DFT-r2SCAN gives a substitutional arsenic impurity at the amorphous-Ni0.50Si0.50-on-Si contact (sample 3, atomic plane 1, Si site 4, first shell of 1 Ni and 4 Si) a ΔV on dopant incorporation of 2.87 Å3, an E_res after dopant removal of 0.00061 eV and a magnitude of the volume change remaining once the dopant is removed of 0.17 Å3.
DFT-r2SCAN predicts that a substitutional phosphorus impurity at the amorphous-Ti0.50Si0.50-on-Si contact (sample 26, atomic plane 2, Si site 2, first shell of 1 Ti and 4 Si) has a ΔV on dopant incorporation of 0.0983 Å3, an E_res after dopant removal of 0.00067 eV and a magnitude of the volume change remaining once the dopant is removed of 0.067 Å3.
DFT-r2SCAN predicts that the tin impurity occupying silicon site 1 in plane 4, surrounded by 4 Si, at an amorphous Zr0.50Si0.50 contact on silicon (sample 2) has a ΔV on dopant incorporation of 7.34 Å3, an E_res after dopant removal of 0.00066 eV and a magnitude of the volume change remaining once the dopant is removed of 0.090 Å3.
DFT-r2SCAN predicts that Al for Si in the film (site 1, with 2 Ge and 2 Si as neighbours) at a contact of amorphous Ti0.50(Si,Ge)0.50 on Si0.5Ge0.5, sample 11 has a ΔV on dopant incorporation of 3.98 Å3, an E_res after dopant removal of 0.00013 eV and a magnitude of the volume change remaining once the dopant is removed of 0.29 Å3.
DFT-r2SCAN predicts that B for Si in plane 3 (site 1, with 4 Si as neighbours) at a contact of amorphous Ti0.50Si0.50 on Si, sample 23 has a ΔV on dopant incorporation of -10.5 Å3, an E_res after dopant removal of 0.00012 eV and a magnitude of the volume change remaining once the dopant is removed of 0.077 Å3.
DFT-r2SCAN predicts that As for Ge in the film (site 5, with 3 Ti and 2 Si as neighbours) at a contact of amorphous Ti0.33(Si,Ge)0.67 on Si0.5Ge0.5, sample 3 has a ΔV on dopant incorporation of -2.81 Å3, an E_res after dopant removal of 0.00038 eV and a magnitude of the volume change remaining once the dopant is removed of 0.027 Å3.
DFT-r2SCAN gives Al for Si in plane 2 (site 1, with 4 Si as neighbours) at a contact of amorphous Ti0.33Si0.67 on Si, sample 2 a ΔV on dopant incorporation of 2.25 Å3, an E_res after dopant removal of 0.00026 eV and a magnitude of the volume change remaining once the dopant is removed of 0.59 Å3.
DFT-r2SCAN predicts that a substitutional phosphorus impurity at the a-Ti0.50(Si,Ge)0.50-on-Si0.5Ge0.5 contact (sample 1, atomic plane 3, Si site 1, first shell of 2 Ge and 2 Si) has a ΔV on dopant incorporation of -0.224 Å3, an E_res after dopant removal of 0.0011 eV and a magnitude of the volume change remaining once the dopant is removed of 0.47 Å3.